Simulation summary

formula; space group; system; method; remark; result
clean, 2×1-reconstructed (001) face of silicon; -; band of the antisymmetric Si-H stretch of SiH2 bonded to two Si (one mode per cell) at the reacting site after the step SiH2(g) → SiH2* (at the two atoms of one dimer (bare Si and bare Si)), cell area 2.4 nm²; PBEsol; the product may have lower forms; harmonic normal-mode frequency 2151 cm⁻¹
gaseous HfH2Cl; -; name: chlorodihydridohafnium; ωB97X-D3(BJ); -; "harmonic frequency ω_1 (of 6 modes, lowest first) 96 cm⁻¹; harmonic frequency ω_2 (of 6 modes, lowest first) 327 cm⁻¹; harmonic frequency ω_3 (of 6 modes, lowest first) 372 cm⁻¹; harmonic frequency ω_4 (of 6 modes, lowest first) 635 cm⁻¹; harmonic frequency ω_5 (of 6 modes, lowest first) 1536 cm⁻¹; harmonic frequency ω_6 (of 6 modes, lowest first) 1555 cm⁻¹"
2H-molybdenum(IV) sulfide; P63/mmc; hydrogen interstitial (H_i), 2H polytype, at the measured lattice, charge 0, Cs symmetry, local vibrational mode: the 3rd highest of 3, a bend or wag of H across its bond to S; RPBE; -; mode frequency (harmonic) 475 cm⁻¹
amorphous SiO2 with 4.1 OH/nm²; -; "band of the antisymmetric C-H stretch of CH2 bonded to C and Si (mixed with the antisymmetric C-H stretch of CH2 bonded to two C; one mode per cell) at the reacting site after the step O-H* + Si(nPr)(OMe)3 → O-Si(nPr)(OMe)2* + MeOH, cell area 1.5 nm²"; r2SCAN+rVV10; "such values missed their lab check in r2SCAN+rVV10; one small patch, and a learned potential made the glass; the product may have lower forms"; "harmonic normal-mode frequency 3028 cm⁻¹; 0→1 transition wavenumber (Morse oscillator estimate) 2898 cm⁻¹; harmonic frequency with H replaced by D 2241 cm⁻¹"
4H-silicon carbide; P63mc; boron–vacancy complex (B_Si–Vac_C), 4H polytype, charge -1, C1 symmetry, local vibrational mode: the highest of 2, mostly of atoms other than the defect's B, in a phonon gap; RPBE at r2SCAN's lattice; its lab check passed, but had no case like this; mode frequency (harmonic) 702 cm⁻¹
H-passivated diamond(111) with a single H on each top-layer C; -; band of the antisymmetric deformation of CH3 bonded to Si (6 modes per cell) at the reacting site after the step C-H* + SiMe3(NMe2) → C-SiMe3* + HNMe2, cell area 0.9 nm²; rev-vdW-DF2; the product may have lower forms; ω_harm (intensity-weighted mean) 1416 cm⁻¹
diamond-cubic Ge; Fd-3m; interstitial O next to interstitial O, at the measured lattice, charge 0, Cs symmetry, local vibrational mode: the 2nd highest of 4, shared by the defect's O and O; PBEsol; -; ω_harm (64-site cell, 1 k-point) 710 cm⁻¹
beta-Si3N4; P63/m; C on N's site next to a vacancy of N, charge 0, Cs symmetry, local vibrational mode: the only one, mainly a stretch of Si-C; PBEsol at r2SCAN's lattice; -; mode frequency (harmonic) 1181 cm⁻¹
bare monoclinic HfO2(-111); -; "band of the C-H stretch of CH3 bonded to N (the highest in wavenumber of 3 such; one mode per cell) at the reacting site after the step SiMe3(NMe2) → SiMe3* + NMe2*, 1.3 nm² cell"; rev-vdW-DF2; "such values missed their lab check in r2SCAN+rVV10; the product may have lower forms"; harmonic normal-mode frequency 3081 cm⁻¹
gallium(III) nitride; -; iron–hydrogen complex (Fe_Ga–H_i), charge 0, Cs symmetry, local vibrational mode: the highest of 4, mainly a stretch of N-H; PBEsol at r2SCAN's lattice; -; mode frequency (harmonic) 3018 cm⁻¹
gaseous GeBr2; -; name: dibromogermylene; ωB97X-D3(BJ); -; "harmonic frequency ω_1 (of 3 modes, lowest first) 108 cm⁻¹; harmonic frequency ω_2 (of 3 modes, lowest first) 298 cm⁻¹; harmonic frequency ω_3 (of 3 modes, lowest first) 309 cm⁻¹"
zinc-blende SiGe; F-43m; interstitial B, an ordered alloy, charge +1, C3v symmetry, local vibrational mode: the highest of 3 found about its light atoms; PBEsol at r2SCAN's lattice; "the structure may be metastable in r2SCAN; further local modes may be missing"; ω_harm (64-site cell, 1 k-point) 656 cm⁻¹
gaseous SnBr2⁻; -; doublet, anion of: tin dibromide; ωB97X-D3(BJ); -; "harmonic frequency ω_1 (of 3 modes, lowest first) 66 cm⁻¹; harmonic frequency ω_2 (of 3 modes, lowest first) 194 cm⁻¹; harmonic frequency ω_3 (of 3 modes, lowest first) 209 cm⁻¹"
clean Si0.25Ge0.75(001)-2×1; -; "band of the Si-Si stretch of SiH bonded to two Cl and Si (mixed with the motion of the slab's own bonds; symmetric Si-Cl stretch of Cl bonded to Si; one mode per cell) at the reacting site after the step SiH2Cl2(g) → SiHCl2* + H* (at the two atoms of one dimer (bare Si and bare Si)), cell area 2.5 nm²"; rev-vdW-DF2; the product may have lower forms; harmonic normal-mode frequency 430 cm⁻¹
gaseous InH3⁻; -; doublet, anion of: indium trihydride; ωB97X-D3(BJ); -; "harmonic frequency ω_1 (of 6 modes, lowest first) 541 cm⁻¹; harmonic frequency ω_2 (of 6 modes, lowest first) 627 cm⁻¹; harmonic frequency ω_3 (of 6 modes, lowest first) 627 cm⁻¹; harmonic frequency ω_4 (of 6 modes, lowest first) 1567 cm⁻¹; harmonic frequency ω_5 (of 6 modes, lowest first) 1567 cm⁻¹; harmonic frequency ω_6 (of 6 modes, lowest first) 1583 cm⁻¹"
hydroxylated α-Al2O3(0001), with 15.3 bridging OH per nm²; -; "band of the bend of OH bonded to two Al (mixed with the bend of OH bonded to two Al and Hf; the 2nd highest in wavenumber of 3 such; one mode per cell) at the reacting site after the step O-H* + Hf(OMe)4 → O-Hf(OMe)3* + MeOH, 1.4 nm² cell"; rev-vdW-DF2; "such values missed their lab check in r2SCAN+rVV10; the product may have lower forms"; harmonic normal-mode frequency 1045 cm⁻¹